{"formula": "Al2GaYN4", "sg": "P3m1", "case": "uniaxial strain ε = -3% along [0001]", "xc": "GGA-PBE", "static permittivity": 11.3}